* YScRh (space group Pnma): r²SCAN (remark: metallic, and in good metals electrons carry most of the heat) bulk/shear modulus ratio 5.00, longitudinal speed of sound 4.17 km/s, shear wave velocity 1.66 km/s, average speed of sound 1.88 km/s, θ_D 199 K, minimum lattice thermal conductivity 0.53 W/(m K)
* IrFe3Zr2 (space group R-3m): r²SCAN (remark: metallic, and in good metals electrons carry most of the heat) bulk/shear modulus ratio 1.96, longitudinal speed of sound 5.32 km/s, shear wave velocity 2.93 km/s, average speed of sound 3.27 km/s, θ_D 390 K, minimum lattice thermal conductivity 1.0 W/(m K)
* VTi2O5 (space group C2/c): r²SCAN+U bulk/shear modulus ratio 2.20, longitudinal speed of sound 8.30 km/s, shear wave velocity 4.41 km/s, average speed of sound 4.93 km/s, θ_D 666 K, minimum lattice thermal conductivity 2.0 W/(m K)
* AuMg3Ba (space group P21/m): r²SCAN (remark: metallic, and in good metals electrons carry most of the heat) bulk/shear modulus ratio 2.75, longitudinal speed of sound 3.16 km/s, shear wave velocity 1.56 km/s, average speed of sound 1.75 km/s, θ_D 174 K, minimum lattice thermal conductivity 0.39 W/(m K)
* Ba2Pd6GaP (space group R-3m): r²SCAN (remark: metallic, and in good metals electrons carry most of the heat) bulk/shear modulus ratio 3.67, longitudinal speed of sound 3.97 km/s, shear wave velocity 1.78 km/s, average speed of sound 2.01 km/s, θ_D 216 K, minimum lattice thermal conductivity 0.55 W/(m K)
* MgAgSn2 (space group P4/mmm): r²SCAN (remark: metallic, and in good metals electrons carry most of the heat) bulk/shear modulus ratio 5.43, longitudinal speed of sound 3.30 km/s, shear wave velocity 1.27 km/s, average speed of sound 1.44 km/s, θ_D 152 K, minimum lattice thermal conductivity 0.41 W/(m K)
* Hf5Co4Cu (space group P4/mmm): r²SCAN (remark: metallic, and in good metals electrons carry most of the heat) bulk/shear modulus ratio 1.92, longitudinal speed of sound 4.50 km/s, shear wave velocity 2.50 km/s, average speed of sound 2.78 km/s, θ_D 328 K, minimum lattice thermal conductivity 0.83 W/(m K)
* SrAu4In2Al (space group R-3m): r²SCAN (remark: metallic, and in good metals electrons carry most of the heat) bulk/shear modulus ratio 4.98, longitudinal speed of sound 2.75 km/s, shear wave velocity 1.09 km/s, average speed of sound 1.24 km/s, θ_D 132 K, minimum lattice thermal conductivity 0.35 W/(m K)